single Ru adatom on fluorinated α-Al2O3(0001), with 15.3 bridging F per nm², unreacted with the surface by r²SCAN+rVV10 (remark: this method missed its lab check) -> E_bind vs. free atom (> 0 if bound) 0.17 eV
single Zn adatom on a free monolayer of MoS2, with one top S in 16 missing, unreacted with the surface by r²SCAN+rVV10 (remark: this method missed its lab check) -> E_bind vs. free atom (> 0 if bound) 1.09 eV
isolated Sn adatom on a 1T-SnS₂ monolayer, unreacted with the surface by rev-vdW-DF2 (remark: the same calculation in r2SCAN+rVV10 missed its lab check; the program warned about an electronic state) -> E_bind vs. free atom (> 0 if bound) 2.87 eV
single Re adatom on α-cristobalite SiO2(101) with 2.4 OSiMe3 and 2.4 OH per nm², unreacted with the surface by HSE06+D3(BJ)//r²SCAN+rVV10 (remark: the same calculation in r2SCAN+rVV10 missed its lab check; an atom lies within the surface; rests on an intact structure that is metastable against reacting with the surface) -> E_bind vs. free atom (> 0 if bound) 0.57 eV
single Mg adatom on bare rutile TiO2(110), unreacted with the surface by rev-vdW-DF2 (remark: the same calculation in r2SCAN+rVV10 missed its lab check; depends on the slab's thickness) -> E_bind vs. free atom (> 0 if bound) 2.17 eV
single Fe adatom on hydroxylated monoclinic HfO2(-111), with 2.3 terminal OH and 2.3 bridging OH per nm², unreacted with the surface by HSE06+D3(BJ)//r²SCAN+rVV10 (remark: the same calculation in r2SCAN+rVV10 missed its lab check) -> E_bind vs. free atom (> 0 if bound) 1.62 eV
single Al adatom on TiN(111) with 1 ML of F occupying the sites of the next N layer, unreacted with the surface by PBEsol (remark: the same calculation in r2SCAN+rVV10 missed its lab check; the intact adatom is only metastable; an idealized termination) -> E_bind vs. free atom (> 0 if bound) 1.25 eV